DFT results

ZnPd2Cu in No. 225, (110) biaxial strain, ε = -0.8% | r2SCAN meta-GGA (remark: without LO-TO splitting) | maximum zone-center phonon frequency (no LO-TO splitting): 223 1/cm